First-principles data

α-quartz GeO2 (space group P3121), -3% biaxial strain in the (0001) plane | SG4 | static dielectric constant: 6.5 [observed: unstrained GeO2 (phase not stated): static permittivity 7.44 (in the basal plane, 298 K, infrared)]
Mg4AsPN6 (space group Cm) | r2SCAN+D3(BJ) | static dielectric constant: 8.7
CsZnAgSe2 (space group Cmme) | r2SCAN | static dielectric constant: 9.9
As₂Cd₂GeP₂Si (space group C2) | PBEsol (remark: doubtful) | static dielectric constant: 16.0
ScInN2 (space group P-4m2) | PBEsol | static dielectric constant: 12.3
AgF₂H (space group P6₃/mmc) | r2SCAN+D3(BJ) | static dielectric constant: 9.5
K2H6GeO6 (space group R-3) | r2SCAN | static dielectric constant: 6.2
Cu4TiTe4 (space group I-42m) | PBEsol (remark: doubtful) | static dielectric constant: 14.3
Bi₅O₁₂SbW (space group P1), +4.5% (010) biaxial strain, out-of-plane dimension fixed | PBEsol | static dielectric constant: 44.1
Cs₂KNb₂O₈Y (space group P3m1) | r2SCAN+D3(BJ) | static dielectric constant: 10.3
Ca4SSe3 (space group Cmmm), -2.4% biaxial strain in the (001) plane | r2SCAN | static dielectric constant: 10.6
Al₃GaP₂Sb₂ (space group P4̄m2), uniaxial strain ε = +2% along [001] | PBEsol (remark: doubtful) | static dielectric constant: 13.5
anticotunnite Li₂O, +1.2% (001) biaxial strain | r2SCAN | static dielectric constant: 14.8 [observed: unstrained Li2O (Fm-3m): static permittivity 6 (at 7-15 GHz, before irradiation, microwave cavity perturbation)]
zinc-blende CSi, shear strain of +1.5% between the [110] and [001] directions | r2SCAN+D4 | static dielectric constant: 9.8 [observed: unstrained CSi (β, F-43m): static permittivity 9.72 (300 K)]
Cd₄S₃Se₃Zn₂ (space group P3m1) | r2SCAN (remark: doubtful) | static dielectric constant: 9.5
hexagonal O₃TiZn, +2.4% (0001) biaxial strain, out-of-plane dimension fixed | r2SCAN+D3(BJ)-ATM | static dielectric constant: 30.3 [observed: unstrained O3TiZn (R-3): static permittivity 19 (microwave dielectric resonator)]
As₂BaMg₂P₂Sr₃ (space group Cm) | r2SCAN | static dielectric constant: 14.5
wolframite-type ScTaO4 (space group P2/c), -3% uniaxial strain along [010] | r2SCAN | static dielectric constant: 22.5
ORb₂Se₂Zn₂ (space group C2/m), uniaxial strain ε = -1% along [100] | r2SCAN | static dielectric constant: 9.5
BeN₂Sr₂ (space group I4/mmm) | PBEsol (remark: doubtful) | static dielectric constant: 17.8
Be₂CdTe₄Zn (space group P3m1) | GAM (remark: doubtful) | static dielectric constant: 10.9
Ca₂O₆TiZr (space group C2/m) | r2SCAN (remark: doubtful: two programs disagree under PBEsol) | static dielectric constant: 86.6
Ba₂BrH₃ (space group P3̄m1), fixed Ba₂H₃I cell | r2SCAN | static dielectric constant: 13.0
Al₂InN₃ (space group P3m1) | PBEsol (remark: doubtful) | static dielectric constant: 10.2
AgAsCl₆Fr₂ (space group Fm3̄m), +1.2% (001) biaxial strain | r2SCAN | static dielectric constant: 18.7
BaSrMgAs2 (space group Cmc21), at 2 GPa | r2SCAN | static dielectric constant: 14.5
CsF₆LiPb (space group P312) | PBEsol | static dielectric constant: 6.0
CaK₂MgP₂ (space group P4̄m2) | PBEsol | static dielectric constant: 12.6
CsIrTe2 (space group P63/mmc) | r2SCAN | static dielectric constant: 12.8
AlNbO₄ (space group P2/c) | r2SCAN+D3(BJ)-ATM | static dielectric constant: 21.7 [observed: AlNbO4 (C2/m): static permittivity 12 (ceramic, at microwave frequency)]
Cd₃Mg₂Te₅ (space group I4̄m2) | r2SCAN+D4 | static dielectric constant: 9.0
PtS₃SeSn (space group C2/m) | PBEsol (remark: doubtful) | static dielectric constant: 13.4